Calculated properties

Q: What does r2SCAN+rVV10 shifted to the HSE06 gap give for C10H10N4 (space group P-1)?
A: The refractive index at 589 nm in a direction 30° from the a axis is 1.52, the refractive index at 589 nm in a direction 49° from the b axis is 1.89 and the refractive index at 32° from [001] at a wavelength of 589 nm is 2.20.

Task: estimate the DFT (r2SCAN) result for ScZrZn2 (space group Cmcm).
Answer: net spin moment 0.00 μB/atom

Q: What does DFT (r2SCAN) give for Nb2Co3Zn (space group P63/mmc)?
A: The incompressibility is 182 GPa.

Q: What does DFT (r2SCAN) give for Mg4Au3Ga (space group P4/mmm)?
A: The nearest-neighbour Mg–Au distance is 2.80 Å and the nearest-neighbour Mg–Ga distance is 2.91 Å.

Task: estimate the DFT (r2SCAN) result for Na3Sc3RhO8 (space group R-3m).
Answer: volume 12.2 A^3/atom

Task: estimate the r2SCAN+rVV10 result for La3BiAsO (space group P21/m) (remark: metallic, and in good metals electrons carry most of the heat).
Answer: ratio of bulk to shear moduli (K/G) 1.66, longitudinal wave velocity 3.86 km/s, shear sound velocity 2.23 km/s, average speed of sound 2.47 km/s, TD 236 K and κL,min 0.47 W/(m·K)

Task: estimate the DFT (r2SCAN) result for Sc6PdZn3 (space group P21/m).
Answer: nearest-neighbour Sc–Pd distance 2.73 Å, nearest-neighbour Sc–Zn distance 2.77 Å and NN Sc–Sc separation 2.97 Å

Task: estimate the r2SCAN+U result for Sr2NbMoO6 (space group P21/c).
Answer: first-order pressure coefficient of the electronic gap -16.7 meV/GPa, calculated volume deformation potential of the band gap aV 2.82 eV, calculated logarithmic volume derivative of the minimum direct bandgap 2.48 eV, fractional change in magnetic moment per fractional change in volume 0.25 and bulk modulus 169 GPa

Task: estimate the r2SCAN+U result for TiV2MoO6 (space group R3).
Answer: CBM effective mass 23.00 m_e

Q: What does DFT (r2SCAN) give for Gd2Cu2O2SeS (space group P4mm)?
A: The S quadrupolar coupling magnitude is 3.29 MHz and the maximum sulfur nuclear quadrupole resonance (NQR) frequency is 1.65 MHz.

Task: estimate the DFT (r2SCAN) result for K2Li2PdO4 (space group C2/m).
Answer: volume 11.9 A^3/atom

Task: estimate the DFT (r2SCAN) result for Ca4PtAu3 (space group Pmm2).
Answer: ⟨q_Bader⟩(Ca) 1.40 e, ⟨q_Bader⟩(Pt) -1.60 e and ⟨q_Bader⟩(Au) -1.34 e

Task: estimate the DFT (r2SCAN) result for MgTiCu4In2 (space group P4/mmm).
Answer: fractional change in magnetic moment per fractional change in volume 2.36 and bulk modulus 107 GPa

Q: What does DFT (r2SCAN) give for Mg3NbRh4 (space group I4/mmm)?
A: The reflectivity for light of wavelength 450 nm is 54 %, the reflectivity for light of wavelength 550 nm is 54 %, the reflectivity for light of wavelength 633 nm is 55 % and the reflectivity for light of wavelength 650 nm is 56 %.

Q: What does r2SCAN shifted to the HSE06 gap give for LuCuS2 (space group Pnma)?
A: The long-wavelength index of refraction is 2.60, the ε∞ is 6.74, the 589 nm refractive index is 2.78, the birefringence in the long-wavelength limit is 0.115, the birefringence value (Δn) at λ = 589 nm is 0.165 and the νd is 10.

Task: estimate the r2SCAN+rVV10 result for SrNiBi2 (space group C2/m).
Answer: ε′(633 nm) -7.4 and absorptive part ε2 of the complex permittivity for 633 nm light 7.6

Q: What does DFT (r2SCAN) give for VW2Pt8 (space group C2/m)?
A: The NN Pt–Pt separation is 2.70 Å, the nearest-neighbour W–Pt distance is 2.71 Å and the nearest-neighbour V–Pt distance is 2.75 Å.

Q: What does r2SCAN+rVV10 give for RbAg2TaBr8 (space group P-1)?
A: The DOS-weighted average of E − E_VBM over occupied Br 4p states is -2.93 eV.

Q: What does DFT (r2SCAN) give for La5Rh2Au5 (space group C2/m)?
A: The 5d orbital population per Au atom (occupied states) is 9.6 and the barycentre of the filled part of the Au 5d band referenced to the Fermi energy is -4.89 eV.

Q: What does DFT (r2SCAN) give for Cu2Ag (space group I4/mmm)?
A: The unscreened Drude plasma energy is 8.65 eV, the minimum principal-axis bare plasma energy ħω_p,min is 8.16 eV, the −ε′/ε″ (633 nm) is 2.2, the solar-weighted absorptance of an optically thick sample is 17 %, the fraction of daylight transmitted by a 10-nm-thick film is 43 % and the hyperbolic bandwidth is 0.00 eV.

Q: What does DFT (r2SCAN) give for Ti4MoSe4 (space group I4/m)?
A: The calculated Eg is 0.00 eV.

Task: estimate the DFT (r2SCAN) result for ScRuRhSi2 (space group I-4m2).
Answer: ε′(633 nm) 4.1 and absorptive part ε2 of the complex permittivity for 633 nm light 22

Task: estimate the r2SCAN+U result for MnNb3O8 (space group Cm).
Answer: incompressibility 165 GPa

Task: estimate the DFT (r2SCAN) result for LaNiAu (space group P21/c).
Answer: unscreened Drude plasma energy 2.83 eV, minimum principal-axis bare plasma energy ħω_p,min 2.53 eV, energy of the lowest plasmon mode 11.47 eV, −ε′/ε″ (633 nm) 0.02, solar-weighted absorptance of an optically thick sample 43 % and fraction of daylight transmitted by a 10-nm-thick film 23 %